| compound | space group | case | method | remark | result |
|---|---|---|---|---|---|
| BP | F-43m | cleavage on the (111) plane, cut between atomic planes 1.96 Å apart, with B outermost on one side and P on the other | r2SCAN+rVV10 on r2SCAN geometries | not checked against measurements | ideal cleavage strength (rigid separation, estimated at the opening where the r2SCAN stress peaks) 40.2 GPa |
| BaZrO$_{3}$ | Pm$\bar{3}$m, cubic | cleavage fracture on (100) planes, cubic perovskite structure, cut between atomic planes 2.10 Å apart, with Zr and O outermost on one side and Ba and O on the other | r2SCAN | not checked against measurements | σ$_{max}$ of the rigid traction–separation curve 18.3 GPa; critical opening δ$_{c}$ at peak cohesive stress 0.45 Å |